Computed values

## rhombohedral Al₄PAs₃ (space group R3m, #160)
optB88-vdW results
electron band mass: 0.33 m_e

## Pb2TiHfO6 (space group Pmm2)
PBE results
remark: doubtful
electron band mass: 1.20 m_e

## monoclinic Cu₄In₃GaO₈ (space group P2/m, #10), +2% uniaxial strain along [100]
LDA results
remark: doubtful: the gap is so narrow that the bands may be inverted
electron band mass: 0.47 m_e

## monoclinic GeSn₅N₈ (space group Pm, #6)
PBE+D3(BJ) results
remark: doubtful: the gap is so narrow that the bands may be inverted
electron band mass: 0.13 m_e

## monoclinic SnPtS₄ (space group P2/m, #10), +2% biaxial strain in the (001) plane
PBE+D3(BJ) results
electron band mass: 0.56 m_e

## rhombohedral ScAl₂InO₆ (space group R3, #146)
PBEsol results
electron band mass: 0.41 m_e

## rhombohedral SnGeO₃ (space group R32, #155)
PBE results
remark: doubtful
electron band mass: 0.83 m_e

## orthorhombic ZnGeN2 (space group Pna21)
revPBE+D3(BJ) results
electron band mass: 0.18 m_e

## Ga2Al2P3As (space group Amm2), +5.4% shear strain between [001] and [010]
PBEsol results
remark: doubtful: the result may have an error that comes from the set-up or the analysis
electron band mass: 0.31 m_e

## trigonal HfSnSSe₃ (space group P3m1, #156), +2% biaxial strain in the (0001) plane, other dimensions held
PBE+D3(BJ) results
electron band mass: 0.41 m_e

## trigonal Na₂LiFeF₆ (space group P-3m1, #164)
PBE results
remark: doubtful
electron band mass: 7.75 m_e

## indium(II) sulfide (InS), ultrathin sheet, +1.6% uniaxial strain in its plane, at right angles to a shortest lattice vector
PBEsol results
electron band mass: 0.23 m_e

## Cu2ScAlO4 (space group C2/m), +0.5% uniaxial strain along [010]
PBE results
electron band mass: 0.63 m_e

## monoclinic MgZn₂O₃ (space group Cm, #8), +2% uniaxial strain along [010]
LAK results
electron band mass: 0.26 m_e

## rhombohedral yttrium sesquioxide (Y₂O₃) (space group R-3c, #167), -1.5% biaxial strain in the (0001) plane
PBEsol results
electron band mass: 0.47 m_e

## AsSbSe2Te (space group R3m)
LDA results
remark: doubtful: the gap is so narrow that the bands may be inverted
electron band mass: 0.16 m_e

## orthorhombic ScGaO₃ (space group Pnma, #62)
r²SCAN+rVV10 results
electron band mass: 0.73 m_e

## moissanite-6H (carborundum), +3% biaxial strain in the (0001) plane
GLLB-SC results
electron band mass: 0.43 m_e
experiment: unstrained SiC (6H, P63mc): electron mass = 0.69 m_e

## orthorhombic Hg₄GaVO₈ (space group F222, #22), +1.8% shear strain between [001] and [010]
vdW-DF-C09 results
remark: doubtful: the differences between the cells may be largely numerical noise or rounding
electron band mass: 0.40 m_e

## cubic titanium orthosilicate (TiSiO₄) (space group F-43m, #216)
r2SCAN results
electron band mass: 4.06 m_e

## hexagonal GeSiC₂ (space group P-6m2, #187)
rev-vdW-DF2 results
electron band mass: 0.43 m_e

## InGaTe2, sheet
GLLB-SC results
remark: doubtful
electron band mass: 0.14 m_e

## trigonal Cd₆S₅Se (space group P3m1, #156)
PBE+D3(BJ) results
electron band mass: 0.11 m_e

## tetragonal LiZnPTe₄ (space group I-4, #82)
PBEsol results
electron band mass: 0.67 m_e

## orthorhombic W₂S₃Te (space group Imm2, #44)
PBE results
remark: doubtful: the gap is so narrow that the bands may be inverted
electron band mass: 0.43 m_e

## CdZn4O5 (space group R3m)
BLYP results
electron band mass: 0.10 m_e

## monoclinic TaVO₅ (space group P2₁/m, #11), +1.2% shear strain between [100] and [010]
optB88-vdW results
remark: doubtful: the cell may not be fully relaxed
electron band mass: 1.61 m_e

## monoclinic CdMg₂ZnO₄ (space group Pm, #6)
PBEsol results
electron band mass: 0.24 m_e

## rhombohedral Pt₄P₇Sb (space group R3, #146)
LDA results
electron band mass: 0.20 m_e

## Hf₂ZrS₂Se₄, ultrathin sheet, +2.25% uniaxial strain in its plane, at right angles to a shortest lattice vector
optB86b-vdW results
remark: doubtful
electron band mass: 0.42 m_e

## orthorhombic Sr₂ZrTiO₆ (space group Pmm2, #25), at 8 GPa
GLLB-SC results
electron band mass: 1.22 m_e

## SnGeSe4 (space group I-4), +0.75% biaxial strain in the (001) plane
PBE results
electron band mass: 0.28 m_e